Calculated properties

1. cubic ScAl [Pm-3m], copper impurity atoms dissolved, chemical potentials bounded by the elemental phases or spontaneous vacancy formation, competing compounds not considered: r2SCAN (remark: this method missed its lab check; may not be converged with the cell's size; this route is in doubt) activation energy for Sc-vacancy-mediated diffusion at equilibrium under Sc-rich conditions, referenced to the most stable site 4.30 eV, equilibrium activation energy Q for diffusion via Sc vacancies in the Al-rich limit, measured from its lowest-energy site 1.87 eV